DFT results

Si/Si0.75Ge0.25(001) heterostructure with As replacing an interfacial Ge or Si atom, 1.66×10¹⁴ per cm² by HSE (remark: the alloy is an ordered stand-in) → energy relative to the main interface site (in place of Ge, in the interior of Si0.75Ge0.25) 0.00 eV, energy relative to the main interface site (in place of Ge, in the second atomic layer of Si0.75Ge0.25) 0.01 eV, energy relative to the main interface site (in place of Si, in the second atomic layer of Si) 0.00 eV, energy relative to the main interface site (in place of Si, in the interior of Si) 0.01 eV
Si→Te substitution at the TiN(001)/Si(001) junction interface, 1.35×10¹⁴ per cm² by r²SCAN (remark: a lone dopant may differ; an idealized interface; this method failed its lab check) → energy relative to the main interface site (in place of Si, in the interior of Si) 2.94 eV, energy relative to the main interface site (in place of Si, in the seventh atomic layer of Si) 2.81 eV, energy relative to the main interface site (in place of Si, in the third atomic layer of Si) 1.69 eV, energy relative to the main interface site (in place of Si, in the first atomic layer of Si) 0.00 eV
C_Ge or C_Si at the Si0.5Ge0.5/Ge(001) heterointerface, 1.55×10¹⁴ per cm² by HSE (remark: the alloy is an ordered stand-in) → energy relative to the main interface site (in place of Ge, in the interior of Ge) 0.21 eV, energy relative to the main interface site (in place of Ge, in the second atomic layer of Si0.5Ge0.5) 0.07 eV, energy relative to the main interface site (in place of Si, in the second atomic layer of Si0.5Ge0.5) 0.00 eV, energy relative to the main interface site (in place of Ge, in the interior of Si0.5Ge0.5) 0.05 eV
substitutional P impurity (Ge or Si site) at the Si0.5Ge0.5-on-Si(111) interface, 1.95×10¹⁴ per cm² by r²SCAN (remark: the alloy is an ordered stand-in) → energy relative to the main interface site (in place of Ge, in the interior of Si0.5Ge0.5) 0.12 eV
P in place of Ge or Si at the interface of NiSi0.5Ge0.5(10-1) on Si0.5Ge0.5(111), 1.88×10¹⁴ per cm² by r²SCAN (remark: an idealized interface; this method failed its lab check) → energy relative to the main interface site (in place of Ge, in the interior of NiSi0.5Ge0.5) 0.62 eV
Si(001)/NiSi(010) heterointerface with In atoms occupying Si sites, 1.69×10¹⁴ per cm² by r²SCAN (remark: an idealized interface; this method failed its lab check) → energy relative to the main interface site (in place of Si, in the interior of Si) 1.09 eV, energy relative to the main interface site (in place of Si, in the seventh atomic layer of Si) 1.07 eV, energy relative to the main interface site (in place of Si, in the third atomic layer of Si) 0.75 eV, energy relative to the main interface site (in place of Si, in the first atomic layer of Si) 0.00 eV, energy relative to the main interface site (in place of Si, in the second atomic layer of NiSi) 0.27 eV, energy relative to the main interface site (in place of Si, in the third atomic layer of NiSi) 0.36 eV
Si(111)/NiSi(101) heterointerface with B atoms occupying Si sites, 1.95×10¹⁴ per cm² by r²SCAN (remark: an idealized interface; this method failed its lab check) → energy relative to the main interface site (in place of Si, in the interior of Si) 0.69 eV, energy relative to the main interface site (in place of Si, in the sixth atomic layer of Si) 0.59 eV, energy relative to the main interface site (in place of Si, in the third atomic layer of Si) 0.40 eV, energy relative to the main interface site (in place of Si, in the second atomic layer of Si) 0.32 eV, energy relative to the main interface site (in place of Si, in the first atomic layer of Si) 0.00 eV, energy relative to the main interface site (in place of Si, in the first atomic layer of NiSi) 0.19 eV
Si(111)/Ti5Si3(0001) heterointerface with As atoms occupying Si sites, 1.95×10¹⁴ per cm² by r²SCAN (remark: another sort of site lies lower; the contact is strongly strained; an idealized interface; this method failed its lab check) → energy relative to the main interface site (in place of Si, in the interior of Si) 1.25 eV, energy relative to the main interface site (in place of Si, in the sixth atomic layer of Si) 1.11 eV, energy relative to the main interface site (in place of Si, in the third atomic layer of Si) 0.61 eV, energy relative to the main interface site (in place of Si, in the second atomic layer of Si) 0.25 eV, energy relative to the main interface site (in place of Si, in the first atomic layer of Si) 0.48 eV, energy relative to the main interface site (in place of Si, in the first atomic layer of Ti5Si3) 0.31 eV
Si(001)/SiO2 interface with a dimer and interstitial Ni, 1.69×10¹⁴ per cm² by r²SCAN (remark: another sort of site lies lower; energies inside the oxide are probably several eV too high; an idealized interface; this method failed its lab check) → energy relative to the main interface site (as an interstitial, in the interior of Si) 0.22 eV, energy relative to the main interface site (as an interstitial, in the interface) 0.00 eV, energy relative to the main interface site (in place of O, in the interface) -0.27 eV, energy relative to the main interface site (as an interstitial, in the interior of SiO2) 3.05 eV, energy relative to the main interface site (in place of O, in the interior of SiO2) 1.86 eV
As in place of Si at the interface of NiSi2(111) on Si(111), type B, 1.95×10¹⁴ per cm² by r²SCAN (remark: an idealized interface; this method failed its lab check) → energy relative to the main interface site (in place of Si, in the interior of Si) 0.50 eV, energy relative to the main interface site (in place of Si, in the sixth atomic layer of Si) 0.41 eV, energy relative to the main interface site (in place of Si, in the third atomic layer of Si) 0.25 eV, energy relative to the main interface site (in place of Si, in the second atomic layer of Si) 0.09 eV, energy relative to the main interface site (in place of Si, in the first atomic layer of Si) 0.00 eV, energy relative to the main interface site (in place of Si, in the first atomic layer of NiSi2) 0.20 eV
substitutional Tl impurity (Ge or Si site) at the Si0.75Ge0.25-on-Si(001) interface, 1.69×10¹⁴ per cm² by r²SCAN (remark: the alloy is an ordered stand-in) → energy relative to the main interface site (in place of Ge, in the second atomic layer of Si0.75Ge0.25) 0.05 eV, energy relative to the main interface site (in place of Si, in the second atomic layer of Si0.75Ge0.25) 0.00 eV, energy relative to the main interface site (in place of Si, in the interior of Si0.75Ge0.25) -0.05 eV
Sn_Ga at the Pt(311)/GaN(10-10) interface, 2.02×10¹⁴ per cm² by r²SCAN (remark: a lone dopant may differ; an idealized interface; this method failed its lab check on Si and Ge) → energy relative to the main interface site (in place of Ga, in the interior of GaN) 2.29 eV, energy relative to the main interface site (in place of Ga, in the sixth atomic layer of GaN) 1.77 eV, energy relative to the main interface site (in place of Ga, in the third atomic layer of GaN) 1.11 eV, energy relative to the main interface site (in place of Ga, in the second atomic layer of GaN) 0.70 eV, energy relative to the main interface site (in place of Ga, in the first atomic layer of GaN) 0.00 eV
Pb in place of Ge or Si at the interface of Si0.75Ge0.25 on Si(001), 1.69×10¹⁴ per cm² by HSE (remark: the alloy is an ordered stand-in) → energy relative to the main interface site (in place of Si, in the interior of Si) 0.03 eV, energy relative to the main interface site (in place of Si, in the third atomic layer of Si) 0.00 eV, energy relative to the main interface site (in place of Si, in the second atomic layer of Si) 0.00 eV, energy relative to the main interface site (in place of Si, in the interior of Si0.75Ge0.25) 0.01 eV
Al in place of Ge or Si at the interface of Si0.5Ge0.5 on Si(001), 1.69×10¹⁴ per cm² by r²SCAN (remark: the alloy is an ordered stand-in) → energy relative to the main interface site (in place of Si, in the second atomic layer of Si0.5Ge0.5) 0.00 eV, energy relative to the main interface site (in place of Ge, in the interior of Si0.5Ge0.5) 0.00 eV, energy relative to the main interface site (in place of Si, in the interior of Si0.5Ge0.5) -0.06 eV
interfacial O occupying As or P lattice sites in the In0.5Al0.5As/InP(001) heterostructure, 1.43×10¹⁴ per cm² by HSE → energy relative to the main interface site (in place of P, in the interior of InP) 0.33 eV, energy relative to the main interface site (in place of As, in the first atomic layer of In0.5Al0.5As) 0.00 eV, energy relative to the main interface site (in place of As, in the interior of In0.5Al0.5As) -0.50 eV
B in place of Si at the interface of TiSi(101) on Si(001), 1.69×10¹⁴ per cm² by r²SCAN (remark: a lone dopant may differ; an idealized interface; this method failed its lab check) → energy relative to the main interface site (in place of Si, in the interior of Si) 0.70 eV, energy relative to the main interface site (in place of Si, in the seventh atomic layer of Si) 0.59 eV, energy relative to the main interface site (in place of Si, in the third atomic layer of Si) 0.36 eV, energy relative to the main interface site (in place of Si, in the second atomic layer of Si) 0.18 eV, energy relative to the main interface site (in place of Si, in the first atomic layer of Si) 0.00 eV, energy relative to the main interface site (in place of Si, in the second atomic layer of TiSi) 0.27 eV
bismuth replacing germanium or silicon at the interface of C49-TiSi2(010) on Si0.5Ge0.5(001), 1.62×10¹⁴ per cm² by r²SCAN (remark: a lone dopant may differ; an idealized interface; this method failed its lab check) → energy relative to the main interface site (in place of Si, in the interior of Si0.5Ge0.5) 1.55 eV, energy relative to the main interface site (in place of Ge, in the interior of Si0.5Ge0.5) 1.51 eV, energy relative to the main interface site (in place of Si, in the sixth atomic layer of Si0.5Ge0.5) 1.39 eV, energy relative to the main interface site (in place of Si, in the third atomic layer of Si0.5Ge0.5) 0.94 eV, energy relative to the main interface site (in place of Si, in the first atomic layer of Si0.5Ge0.5) 0.37 eV, energy relative to the main interface site (in place of Si, in the first atomic layer of C49-TiSi2) 0.00 eV
Na interstitial at the interface between Si0.75Ge0.25 and the Si(001) substrate, 1.69×10¹⁴ per cm² by r²SCAN (remark: the alloy is an ordered stand-in) → energy relative to the main interface site (as an interstitial, in the interior of Si) 0.16 eV, energy relative to the main interface site (as an interstitial, in the interface) 0.00 eV, energy relative to the main interface site (as an interstitial, in the interior of Si0.75Ge0.25) -0.01 eV
In in place of Ge or Si at the interface of NiSi0.5Ge0.5(010) on Si0.5Ge0.5(001), 1.62×10¹⁴ per cm² by r²SCAN (remark: an idealized interface; this method failed its lab check) → energy relative to the main interface site (in place of Ge, in the interior of Si0.5Ge0.5) 1.05 eV, energy relative to the main interface site (in place of Si, in the interior of Si0.5Ge0.5) 0.98 eV, energy relative to the main interface site (in place of Si, in the seventh atomic layer of Si0.5Ge0.5) 0.98 eV, energy relative to the main interface site (in place of Ge, in the third atomic layer of Si0.5Ge0.5) 0.79 eV, energy relative to the main interface site (in place of Si, in the first atomic layer of Si0.5Ge0.5) 0.30 eV, energy relative to the main interface site (in place of Ge, in the first atomic layer of Si0.5Ge0.5) 0.09 eV
interstitial oxygen segregated at the NiSi(100)/Si(111) interface, 1.3×10¹⁴ per cm² by HSE (remark: another sort of site lies lower; the contact is strongly strained; an idealized interface; the same calculation in r2SCAN failed its lab check) → energy relative to the main interface site (as an interstitial, in the interior of Si) 0.36 eV, energy relative to the main interface site (as an interstitial, in the interface) 0.00 eV, energy relative to the main interface site (as an interstitial, in the interior of NiSi) 2.79 eV
Ge(111)/NiGe(101) heterointerface with Sn atoms occupying Ge sites, 1.79×10¹⁴ per cm² by r²SCAN (remark: an idealized interface; this method failed its lab check) → energy relative to the main interface site (in place of Ge, in the interior of NiGe) 0.54 eV
MoSi2(001)/Si(110) interface with Zr substituted for Mo, 1.59×10¹⁴ per cm² by r²SCAN (remark: the contact is strongly strained; an idealized interface; this method failed its lab check) → energy relative to the main interface site (as an interstitial, in the interior of Si) 4.08 eV, energy relative to the main interface site (in place of Mo, in the second atomic layer of MoSi2) 0.00 eV, energy relative to the main interface site (in place of Mo, in the interior of MoSi2) 1.64 eV
In_Si at the Ag(111)/Si(111) interface, 1.95×10¹⁴ per cm² by r²SCAN (remark: another sort of site lies lower; a lone dopant may differ; an idealized interface; this method failed its lab check) → energy relative to the main interface site (in place of Si, in the interior of Si) 0.61 eV, energy relative to the main interface site (in place of Si, in the sixth atomic layer of Si) 0.58 eV, energy relative to the main interface site (in place of Si, in the third atomic layer of Si) 0.41 eV, energy relative to the main interface site (in place of Si, in the second atomic layer of Si) 0.20 eV, energy relative to the main interface site (in place of Si, in the first atomic layer of Si) 0.00 eV, energy relative to the main interface site (in place of Ag, in the first atomic layer of Ag) -1.16 eV
interfacial Sc occupying Ga or In lattice sites in the In0.5Ga0.5P/GaAs(001) heterostructure, 1.56×10¹⁴ per cm² by HSE → energy relative to the main interface site (in place of Ga, in the interior of GaAs) 0.37 eV, energy relative to the main interface site (in place of Ga, in the first atomic layer of In0.5Ga0.5P) 0.00 eV, energy relative to the main interface site (in place of Ga, in the interior of In0.5Ga0.5P) -0.13 eV